{"formula": "TaCoNi2 intermetallic", "sg": "Amm2", "case": "-1.5% biaxial strain in the (001) plane", "xc": "r2SCAN meta-GGA", "589 nm reflectivity [%]": 60.74, "RI at 589 nm": 4.721, "extinction coefficient k at 589 nm": 3.920, "RI at 193 nm": 1.339, "extinction coefficient k at 193 nm": 2.642}
{"formula": "Pb2YSbO6", "sg": "Fm-3m", "xc": "HSE06 hybrid DFT", "589 nm reflectivity [%]": 14.85, "RI at 589 nm": 2.254, "extinction coefficient k at 589 nm": 0.000, "RI at 193 nm": 2.461, "extinction coefficient k at 193 nm": 1.127}
{"formula": "V6GeSn", "sg": "Pm-3", "case": "at 6 GPa", "xc": "DFT (PBEsol)", "589 nm reflectivity [%]": 55.89, "RI at 589 nm": 3.129, "extinction coefficient k at 589 nm": 3.365, "RI at 193 nm": 1.752, "extinction coefficient k at 193 nm": 2.033}
{"formula": "InAl4N2P3", "sg": "I-4m2", "xc": "r2SCAN+D4", "589 nm reflectivity [%]": 24.64, "RI at 589 nm": 2.959, "extinction coefficient k at 589 nm": 0.184, "RI at 193 nm": 2.201, "extinction coefficient k at 193 nm": 2.398}
{"formula": "TaMoCo6 intermetallic", "sg": "I4mm", "xc": "r2SCAN meta-GGA", "589 nm reflectivity [%]": 66.55, "RI at 589 nm": 4.849, "extinction coefficient k at 589 nm": 4.876, "RI at 193 nm": 1.065, "extinction coefficient k at 193 nm": 2.418}
{"formula": "potassium rubidium tin oxide (KRbSn2O3)", "sg": "R-3m", "xc": "HSE06 hybrid DFT", "remark": "doubtful: the k-mesh, or the interpolation on it, may be too coarse", "589 nm reflectivity [%]": 12.39, "RI at 589 nm": 2.053, "extinction coefficient k at 589 nm": 0.229}
{"formula": "yttrium copper nickel germanide (YCuNiGe2)", "sg": "I-4m2", "xc": "r2SCAN meta-GGA", "589 nm reflectivity [%]": 42.05, "RI at 589 nm": 2.598, "extinction coefficient k at 589 nm": 2.233, "RI at 193 nm": 1.644, "extinction coefficient k at 193 nm": 2.325}
{"formula": "CdPbSeTe", "sg": "P4/nmm", "case": "at 2 GPa", "xc": "MS-B86bl", "remark": "doubtful", "589 nm reflectivity [%]": 56.04, "RI at 589 nm": 5.034, "extinction coefficient k at 589 nm": 3.066}
{"formula": "Mg2InSbO6", "sg": "R3", "case": "+2% uniaxial strain along [0001], other dimensions held", "xc": "HSE06+BSE", "589 nm reflectivity [%]": 11.40, "RI at 589 nm": 2.020}
{"formula": "B2 TaRu", "sg": "Pm-3m", "xc": "SCAN", "589 nm reflectivity [%]": 41.42, "RI at 589 nm": 3.478, "extinction coefficient k at 589 nm": 1.922, "RI at 193 nm": 1.830, "extinction coefficient k at 193 nm": 3.511}
{"formula": "titanium aluminum oxide (Ti6Al2O)", "sg": "P-3m1", "xc": "LAK", "589 nm reflectivity [%]": 53.94, "RI at 589 nm": 3.005, "extinction coefficient k at 589 nm": 3.171, "RI at 193 nm": 1.630, "extinction coefficient k at 193 nm": 1.694}
{"formula": "Na2Cd2GeSn", "sg": "P-6m2", "case": "on the lattice of Na2Zn2GeSn", "xc": "r2SCAN meta-GGA", "589 nm reflectivity [%]": 34.85, "RI at 589 nm": 1.754, "extinction coefficient k at 589 nm": 1.784, "RI at 193 nm": 0.807, "extinction coefficient k at 193 nm": 1.975}
{"formula": "barium copper oxide (BaCu3O4)", "sg": "Pm-3n", "xc": "LAK", "589 nm reflectivity [%]": 22.40, "RI at 589 nm": 1.933, "extinction coefficient k at 589 nm": 1.167, "RI at 193 nm": 1.478, "extinction coefficient k at 193 nm": 0.890}
{"formula": "indium gallium phosphide (In3Ga2P5)", "sg": "P4/mmm", "xc": "r2SCAN meta-GGA", "589 nm reflectivity [%]": 53.76, "RI at 193 nm": 0.822, "extinction coefficient k at 193 nm": 2.403}
{"formula": "gallium scandium nitride (GaSc2N3)", "sg": "Imm2", "xc": "HSE06+BSE", "589 nm reflectivity [%]": 20.54, "RI at 589 nm": 2.658}
{"formula": "IrRh2Pt12 intermetallic", "sg": "I4/m", "case": "at 20 GPa", "xc": "r2SCAN meta-GGA", "589 nm reflectivity [%]": 78.74, "extinction coefficient k at 589 nm": 5.471, "RI at 193 nm": 0.949, "extinction coefficient k at 193 nm": 1.566}
{"formula": "SiH4 (silicon tetrahydride)", "sg": "C2/c", "case": "at 2 GPa", "xc": "r2SCAN0", "remark": "doubtful: the result may owe much to the strain of another method's geometry", "589 nm reflectivity [%]": 6.049, "RI at 589 nm": 1.652, "RI at 193 nm": 1.882}
{"formula": "CuPtO3", "sg": "Cmmm", "xc": "r2SCAN-L", "589 nm reflectivity [%]": 35.09, "RI at 589 nm": 2.979, "extinction coefficient k at 589 nm": 1.589, "RI at 193 nm": 1.815, "extinction coefficient k at 193 nm": 1.289}
{"formula": "Zr2AuIn3 intermetallic", "sg": "R-3m", "xc": "MS2", "589 nm reflectivity [%]": 47.54, "extinction coefficient k at 589 nm": 2.560, "RI at 193 nm": 1.164, "extinction coefficient k at 193 nm": 2.391}
{"formula": "titanium cobalt palladium silicide (Ti3Co2PdSi3)", "sg": "Amm2", "xc": "MS0", "589 nm reflectivity [%]": 53.84, "RI at 589 nm": 3.528, "extinction coefficient k at 589 nm": 3.174, "RI at 193 nm": 2.027, "extinction coefficient k at 193 nm": 2.014}
{"formula": "cubic TiS2", "sg": "Fd-3m", "case": "+3.38% shear strain between [001] and [110]", "xc": "r2SCAN meta-GGA", "589 nm reflectivity [%]": 42.94, "RI at 589 nm": 2.626, "extinction coefficient k at 589 nm": 2.293, "RI at 193 nm": 0.996, "extinction coefficient k at 193 nm": 1.782, "observed": "unstrained TiS2 (P-3m1): refractive index 3.7"}
{"formula": "Sn5Se4Te", "sg": "I4/mmm", "xc": "TPSS", "589 nm reflectivity [%]": 64.03, "RI at 589 nm": 4.857, "extinction coefficient k at 589 nm": 4.439, "RI at 193 nm": 1.306, "extinction coefficient k at 193 nm": 1.713}
{"formula": "Cu4In3Sn3 intermetallic", "sg": "P3m1", "xc": "OFR2", "589 nm reflectivity [%]": 80.41, "RI at 589 nm": 1.990, "extinction coefficient k at 589 nm": 5.629, "RI at 193 nm": 0.603, "extinction coefficient k at 193 nm": 1.947}
{"formula": "cadmium magnesium selenide (CdMgSe2)", "sg": "Pmmn", "xc": "rev-vdW-DF2", "589 nm reflectivity [%]": 29.62, "RI at 589 nm": 3.267, "RI at 193 nm": 1.918, "extinction coefficient k at 193 nm": 1.619}